HISS run on gallium monophosphide (GaP), Re on the Ga site (Re_Ga), net spin 0 μB at charge 0 and 1 μB at charge -1 (remark: such values missed their lab check) finished: relaxation energy in charge state 0, from the equilibrium geometry of charge state -1 = 0.18 eV, HR factor, q = 0, starting at the q = -1 geometry = 9.4, effective phonon energy ħΩ in charge state 0, along the 0/-1 configuration coordinate = 18 meV, relaxation energy in charge state -1, from the equilibrium geometry of charge state 0 = 0.17 eV, HR factor, q = -1, starting at the q = 0 geometry = 9.2, effective phonon energy ħΩ in charge state -1, along the 0/-1 configuration coordinate = 17 meV
HSE06 run on zinc-blende GaAs (space group F-43m), O on As's site, net spin 0 μB at charge +1 and 1 μB at charge 0 (remark: one charge is never the lowest (negative U); such values missed their lab check) finished: relaxation energy in charge state +1, from the equilibrium geometry of charge state 0 = 0.45 eV, HR factor, q = +1, starting at the q = 0 geometry = 33, effective phonon energy ħΩ in charge state +1, along the +1/0 configuration coordinate = 13 meV, relaxation energy in charge state 0, from the equilibrium geometry of charge state +1 = 0.30 eV, HR factor, q = 0, starting at the q = +1 geometry = 22, effective phonon energy ħΩ in charge state 0, along the +1/0 configuration coordinate = 13 meV
r2SCAN run on zinc-blende Si0.5Ge0.5, H–O defect pair (H_i–O_i), an ordered alloy, net spin 0 μB at charge +1 and 1 μB at charge 0, in a metastable form at charge +1 (remark: one charge is never the lowest (negative U); such values missed their lab check) finished: relaxation energy in charge state 0, from the equilibrium geometry of charge state +1 = 0.16 eV
r2SCAN run on cubic Sc2O3 (space group Ia-3), Al on Sc's site, on the Sc site with 6 O neighbours at a mean 2.12 Å, net spin 1 μB at charge +1 and 0 μB at charge 0, in a metastable form at charge 0 (remark: from an extrapolated curve; such values missed their lab check) finished: relaxation energy in charge state +1, from the equilibrium geometry of charge state 0 = 0.75 eV, HR factor, q = +1, starting at the q = 0 geometry = 18
r2SCAN run on beta-trisilicon tetranitride, C–C defect pair (C_Si–C_Si), net spin 0 μB at charge 0 and 1 μB at charge -1, in a metastable form at charge 0 (remark: one charge is never the lowest (negative U); the pair isn't bound at some charges; such values missed their lab check) finished: relaxation energy in charge state 0, from the equilibrium geometry of charge state -1 = 0.86 eV, HR factor, q = 0, starting at the q = -1 geometry = 9.7, effective phonon energy ħΩ in charge state 0, along the 0/-1 configuration coordinate = 81 meV, relaxation energy in charge state -1, from the equilibrium geometry of charge state 0 = 0.80 eV, HR factor, q = -1, starting at the q = 0 geometry = 9.4, effective phonon energy ħΩ in charge state -1, along the 0/-1 configuration coordinate = 77 meV
HISS run on wurtzite GaN (space group P63mc), Fe on Ga's site next to interstitial F, net spin 3 μB at charge +1 and 4 μB at charge 0, in a metastable form at charge 0 (remark: the same atoms are lower as another defect; may be a broken-symmetry spin state; the pair isn't bound at some charges; such values missed their lab check) finished: relaxation energy in charge state +1, from the equilibrium geometry of charge state 0 = 0.70 eV, HR factor, q = +1, starting at the q = 0 geometry = 20, effective phonon energy ħΩ in charge state +1, along the +1/0 configuration coordinate = 31 meV, relaxation energy in charge state 0, from the equilibrium geometry of charge state +1 = 0.89 eV, HR factor, q = 0, starting at the q = +1 geometry = 22, effective phonon energy ħΩ in charge state 0, along the +1/0 configuration coordinate = 36 meV
DD-r2SCAN run on ordered Hf0.5Zr0.5O2 (space group Pc, No. 7), Sc–vacancy defect pair (Sc_Hf–V_O), on the O site with 2 Hf + 1 Zr neighbours at a mean 2.11 Å, net spin 1 μB at charge +2 and 0 μB at charge +1 (remark: from an extrapolated curve; such values missed their lab check) finished: relaxation energy in charge state +2, from the equilibrium geometry of charge state +1 = 1.24 eV, HR factor, q = +2, starting at the q = +1 geometry = 33
HISS run on diamond-cubic Ge (space group Fd-3m), Bi on Ge's site next to S on Ge's site, net spin 0 μB at charge +1 and 1 μB at charge 0 (remark: it has rearranged away from the named sites; one charge is never the lowest (negative U); from an extrapolated curve; such values missed their lab check) finished: relaxation energy in charge state 0, from the equilibrium geometry of charge state +1 = 0.19 eV, HR factor, q = 0, starting at the q = +1 geometry = 17
DD-r2SCAN run on beta-gallium sesquioxide (space group C2/m, No. 12), C–vacancy defect pair (C_O–V_O), on the O site with 4 Ga neighbours at a mean 2.01 Å and the O site with 3 Ga neighbours at a mean 1.87 Å, net spin 1 μB at charge -1 and 0 μB at charge -2, in a metastable form at charge -1 (remark: one charge is never the lowest (negative U); such values missed their lab check) finished: relaxation energy in charge state -1, from the equilibrium geometry of charge state -2 = 1.17 eV, HR factor, q = -1, starting at the q = -2 geometry = 29, effective phonon energy ħΩ in charge state -1, along the -1/-2 configuration coordinate = 34 meV, relaxation energy in charge state -2, from the equilibrium geometry of charge state -1 = 1.34 eV, HR factor, q = -2, starting at the q = -1 geometry = 28, effective phonon energy ħΩ in charge state -2, along the -1/-2 configuration coordinate = 43 meV
r2SCAN run on 4H-carborundum, Mg–H defect pair (Mg_Si–H_i), on the quasi-cubic site of Si, net spin 1 μB at charge 0 and 0 μB at charge -1 (remark: such values missed their lab check) finished: relaxation energy in charge state 0, from the equilibrium geometry of charge state -1 = 0.18 eV, HR factor, q = 0, starting at the q = -1 geometry = 2.5, effective phonon energy ħΩ in charge state 0, along the 0/-1 configuration coordinate = 48 meV, relaxation energy in charge state -1, from the equilibrium geometry of charge state 0 = 0.23 eV, HR factor, q = -1, starting at the q = 0 geometry = 3.1, effective phonon energy ħΩ in charge state -1, along the 0/-1 configuration coordinate = 60 meV
HSE06 run on monoclinic ZrO2 (space group P21/c), N on O's site, on the O site with 3 Zr neighbours at a mean 2.09 Å, net spin 0 μB at charge +3 and 1 μB at charge +2, in a metastable form at charge +3 (remark: one charge is never the lowest (negative U); a lower electronic state was found; such values missed their lab check) finished: relaxation energy in charge state +3, from the equilibrium geometry of charge state +2 = 1.21 eV, HR factor, q = +3, starting at the q = +2 geometry = 29, effective phonon energy ħΩ in charge state +3, along the +3/+2 configuration coordinate = 36 meV, relaxation energy in charge state +2, from the equilibrium geometry of charge state +3 = 1.45 eV, HR factor, q = +2, starting at the q = +3 geometry = 31, effective phonon energy ħΩ in charge state +2, along the +3/+2 configuration coordinate = 42 meV
DD-r2SCAN run on carbon (C) (space group Fd-3m, No. 227), N interstitial (N_i), net spin 1 μB at charge 0 and 0 μB at charge -1 (remark: such values missed their lab check) finished: relaxation energy in charge state 0, from the equilibrium geometry of charge state -1 = 0.06 eV, HR factor, q = 0, starting at the q = -1 geometry = 0.66, effective phonon energy ħΩ in charge state 0, along the 0/-1 configuration coordinate = 94 meV, relaxation energy in charge state -1, from the equilibrium geometry of charge state 0 = 0.06 eV, HR factor, q = -1, starting at the q = 0 geometry = 0.65, effective phonon energy ħΩ in charge state -1, along the 0/-1 configuration coordinate = 93 meV
r2SCAN run on α-Al2O3 (space group R-3c), interstitial W, net spin 1 μB at charge -1 and 0 μB at charge -2 (remark: one charge is never the lowest (negative U); such values missed their lab check) finished: relaxation energy in charge state -1, from the equilibrium geometry of charge state -2 = 1.08 eV, HR factor, q = -1, starting at the q = -2 geometry = 16, effective phonon energy ħΩ in charge state -1, along the -1/-2 configuration coordinate = 57 meV, relaxation energy in charge state -2, from the equilibrium geometry of charge state -1 = 1.06 eV, HR factor, q = -2, starting at the q = -1 geometry = 16, effective phonon energy ħΩ in charge state -2, along the -1/-2 configuration coordinate = 56 meV
HSE06 run on zircon-type hafnium(IV) silicate, Zn on the Hf site (Zn_Hf), net spin 2 μB at charge +2 and 1 μB at charge +1 (remark: the same atoms are lower as another defect; from an extrapolated curve; such values missed their lab check) finished: relaxation energy in charge state +2, from the equilibrium geometry of charge state +1 = 0.86 eV, HR factor, q = +2, starting at the q = +1 geometry = 23
DD-r2SCAN run on c-boron monoarsenide, As-site vacancy (V_As), net spin 0 μB at charge +1 and 1 μB at charge 0 (remark: the same atoms are lower as another defect; such values missed their lab check) finished: relaxation energy in charge state +1, from the equilibrium geometry of charge state 0 = 0.06 eV, HR factor, q = +1, starting at the q = 0 geometry = 2.1, effective phonon energy ħΩ in charge state +1, along the +1/0 configuration coordinate = 29 meV, relaxation energy in charge state 0, from the equilibrium geometry of charge state +1 = 0.06 eV, HR factor, q = 0, starting at the q = +1 geometry = 2.1, effective phonon energy ħΩ in charge state 0, along the +1/0 configuration coordinate = 29 meV
HSE06 run on sinoite (disilicon dinitride oxide), Cu on the Si site (Cu_Si), net spin 1 μB at charge -2 and 0 μB at charge -3 (remark: such values missed their lab check) finished: relaxation energy in charge state -2, from the equilibrium geometry of charge state -3 = 0.88 eV, HR factor, q = -2, starting at the q = -3 geometry = 20, effective phonon energy ħΩ in charge state -2, along the -2/-3 configuration coordinate = 35 meV, relaxation energy in charge state -3, from the equilibrium geometry of charge state -2 = 0.74 eV, HR factor, q = -3, starting at the q = -2 geometry = 19, effective phonon energy ħΩ in charge state -3, along the -2/-3 configuration coordinate = 30 meV
DD-r2SCAN run on zinc-blende InP (space group F-43m), P on In's site, net spin 0 μB at charge +2 and 1 μB at charge +1 (remark: such values missed their lab check) finished: relaxation energy in charge state +2, from the equilibrium geometry of charge state +1 = 0.56 eV, HR factor, q = +2, starting at the q = +1 geometry = 25, effective phonon energy ħΩ in charge state +2, along the +2/+1 configuration coordinate = 22 meV, relaxation energy in charge state +1, from the equilibrium geometry of charge state +2 = 0.30 eV, HR factor, q = +1, starting at the q = +2 geometry = 20, effective phonon energy ħΩ in charge state +1, along the +2/+1 configuration coordinate = 14 meV
HISS run on wurtzite beryllium monoxide, Li on the Be site (Li_Be), net spin 2 μB at charge +1 and 1 μB at charge 0 (remark: from an extrapolated curve; such values missed their lab check) finished: relaxation energy in charge state +1, from the equilibrium geometry of charge state 0 = 1.36 eV, HR factor, q = +1, starting at the q = 0 geometry = 14
HISS run on cubic Y2O3 (space group Ia-3), Zr on Y's site, on the Y site with 6 O neighbours at a mean 2.28 Å, net spin 0 μB at charge +1 and 1 μB at charge 0, in a metastable form at charge +1 (remark: from an extrapolated curve; such values missed their lab check) finished: relaxation energy in charge state 0, from the equilibrium geometry of charge state +1 = 1.15 eV, HR factor, q = 0, starting at the q = +1 geometry = 22
r2SCAN run on wurtzite AlN (space group P63mc), Ge on Al's site next to a vacancy of N, net spin 0 μB at charge -2 and 1 μB at charge -3 (remark: such values missed their lab check) finished: relaxation energy in charge state -2, from the equilibrium geometry of charge state -3 = 0.76 eV, HR factor, q = -2, starting at the q = -3 geometry = 19, effective phonon energy ħΩ in charge state -2, along the -2/-3 configuration coordinate = 33 meV, relaxation energy in charge state -3, from the equilibrium geometry of charge state -2 = 0.85 eV, HR factor, q = -3, starting at the q = -2 geometry = 20, effective phonon energy ħΩ in charge state -3, along the -2/-3 configuration coordinate = 37 meV
HSE06 run on diamond cubic Si (space group Fd-3m), Sn on Si's site next to Te on Si's site, net spin 1 μB at charge +1 and 0 μB at charge 0 (remark: depends on the cell's size; such values missed their lab check) finished: relaxation energy in charge state +1, from the equilibrium geometry of charge state 0 = 0.01 eV, HR factor, q = +1, starting at the q = 0 geometry = 0.53, effective phonon energy ħΩ in charge state +1, along the +1/0 configuration coordinate = 28 meV, relaxation energy in charge state 0, from the equilibrium geometry of charge state +1 = 0.01 eV, HR factor, q = 0, starting at the q = +1 geometry = 0.49, effective phonon energy ħΩ in charge state 0, along the +1/0 configuration coordinate = 26 meV
r2SCAN run on rutile GeO2 (space group P42/mnm), Os on Ge's site, net spin 2 μB at charge 0 and 1 μB at charge -1 (remark: one charge would lose its carrier to a band; such values missed their lab check) finished: relaxation energy in charge state 0, from the equilibrium geometry of charge state -1 = 0.68 eV, HR factor, q = 0, starting at the q = -1 geometry = 8.5, effective phonon energy ħΩ in charge state 0, along the 0/-1 configuration coordinate = 72 meV, relaxation energy in charge state -1, from the equilibrium geometry of charge state 0 = 0.58 eV, HR factor, q = -1, starting at the q = 0 geometry = 7.1, effective phonon energy ħΩ in charge state -1, along the 0/-1 configuration coordinate = 70 meV
r2SCAN run on baddeleyite-type hafnium(IV) oxide, Ca–H defect pair (Ca_Hf–H_i), net spin 1 μB at charge -2 and 0 μB at charge -3, in a metastable form at charge -2 (remark: one charge is never the lowest (negative U); the pair isn't bound at some charges; such values missed their lab check) finished: relaxation energy in charge state -2, from the equilibrium geometry of charge state -3 = 1.51 eV, HR factor, q = -2, starting at the q = -3 geometry = 51, effective phonon energy ħΩ in charge state -2, along the -2/-3 configuration coordinate = 26 meV, relaxation energy in charge state -3, from the equilibrium geometry of charge state -2 = 2.11 eV, HR factor, q = -3, starting at the q = -2 geometry = 57, effective phonon energy ħΩ in charge state -3, along the -2/-3 configuration coordinate = 34 meV
HSE06 run on α-quartz SiO2 (space group P3221), Al on Si's site next to C on Si's site, net spin 2 μB at charge +1 and 1 μB at charge 0 (remark: from an extrapolated curve; such values missed their lab check) finished: relaxation energy in charge state +1, from the equilibrium geometry of charge state 0 = 0.83 eV, HR factor, q = +1, starting at the q = 0 geometry = 18